formula, symmetry, system, experimental value, theory, calculated smallest direct gap [eV]
MoTe₂ (molybdenum(IV) telluride), -, "free-standing 2D crystal, +1% biaxial strain in its plane", -, DFT-HSE06, 1.458
ordered Al₀.₇₅Ga₀.₂₅As, P4̄3m, +3% biaxial strain in the (111) plane, "unstrained Al0.75Ga0.25As (alloy, F-43m): smallest direct gap 2.42 eV (300 K, Schottky barrier photoresponse)", DFT-r2SCAN, 1.099
InAlO₃, R3̄c, -, -, GW (G0W0@PBEsol), 3.676
SnSi3O8, Fmm2, on the lattice of GeSi3O8, -, HSE06@PBE, 5.232